Computed values

r²SCAN-D4/SMD//B3LYP-D4 predicts that the neutral hydrolysis of the Si–H bond of SiGe in aqueous media (cluster model: SiH(GeH3)(OH)–H) (in pure water, 3 extra waters treated explicitly, direct reaction without adduct formation, not the most favorable pathway found) (remark: this method missed its lab check) has a Gibbs energy barrier at 25 °C (largest rise from the reactants or any minimum reached first) of 86.0 kJ/mol.
DFT (r2SCAN) predicts that an O atom (bonded to 1 In and 2 Zn; 2.88 Å from the defect) at an O vacancy holding two H (charge 0; as two H on metals; the missing O was bonded to 4 In; nearest metals In at 2.1 Å, In at 2.3 Å, In at 2.4 Å, In at 2.8 Å and Zn at 3.7 Å) in amorphous In-Zn oxide (In:Zn = 2:1) (remark: such values missed their lab check; a learned potential made the glass) has a quadrupole coupling C_Q of ¹⁷O of 4.53 MHz and a field-gradient asymmetry η of 0.27.
ωB97X-D3(BJ) predicts that the gas-phase oxidative addition of SiH2Cl2 to the N,N'-dimethylacetamidinate complex Rh(Me-amd)(CO), forming Rh(Me-amd)(SiH2Cl)Cl(CO) (Me-amd: N,N'-dimethylacetamidinate) has a reaction entropy at 298 K and 1 bar of -182.7 J/(mol K) and a zero-point contribution to the reaction enthalpy of 4.8 kJ/mol.
r²SCAN+rVV10 gives the reaction Si-C + HBr → Si-Br + H-C of one molecule with one Si-C bond in hydrogenated amorphous silicon-carbon alloy (a-SiC:H) with 42 at.% H (model composition Si40C44H60) (one scissile bond of 1.9 Å picked for a low-energy TS, attacked Si centre bearing 4 C, departing C bearing 4 Si at 84°, 104° and 136° to the scissile bond) (remark: the glass is a bond-switching model; the highest of 2 saddles; rough, as the saddle's unstable mode wasn't resolved) a zero-point correction to the transition-state energy (relative to the free gas and the empty glass) of 0.12 eV.
harmonic transition-state theory on optB88-vdW//rev-vdW-DF2 gives the surface reaction Ni(CH2CHCH2)2* → Ni(CH2CHCH2)(CH2CHCH)* + H* on silicon-terminated NiSi2(111) precovered with 5.2 CH3/nm² (lateral cell area: 1.15 nm²) (remark: the same calculation in rev-vdW-DF2 missed its lab check on clean surfaces' barriers; may be too fast, as any rise to the separated fragments isn't counted) a log10 of the forward rate constant in s⁻¹ (200 °C) of -1.7, a log10 of the forward rate constant in s⁻¹ (300 °C) of 0.8, a log10 of the forward rate constant in s⁻¹ (400 °C) of 2.6 and a log10 of the reaction probability per collision from the gas (300 °C, if the layer doesn't block it) of -3.7.
r²SCAN+rVV10 predicts that a gain peak (mostly the antisymmetric C-H stretch of CH3 bonded to N; the higher in wavenumber of 2 such) in the infrared difference spectrum (after less before, reacting groups only, field normal to the surface, 20 cm-1 line width) of the step Si-H* + Hf(NMe2)4 → Si-Hf(NMe2)3* + HNMe2 on 4H-SiC(0001) with each surface Si atom singly terminated by hydrogen (A_cell = 1.0 nm²) (remark: the product may have lower forms) has a harmonic wavenumber of 3070 cm-1.
r²SCAN+rVV10 gives the reaction O-H* + TiBr4 → O-TiBr3* + HBr (first ligand exchange) on hydroxylated α-Al2O3(0001), with 15.3 bridging OH per nm² (1.37 nm² cell) a zero-point correction to the activation barrier (from the adsorbed state) of -0.20 eV, a zero-point correction to the transition-state energy (relative to the separated reactants) of 0.00 eV, a zero-point correction to the adsorption energy before reaction of 0.01 eV and a zero-point correction to the reaction energy (from the separated reactants to the separated products) of -0.16 eV.
HSE06 on r²SCAN geometries predicts that a Zn atom (bonded to 4 O at 1.96 to 2.16 Å) in a-GaZnO (Ga:Zn = 2:1) (defect-free, melt-quenched sample 4) (remark: such values missed their lab check; a learned potential made the glass; the sign means little, as η is near 1) has a quadrupole coupling C_Q of ⁶⁷Zn of 17.5 MHz.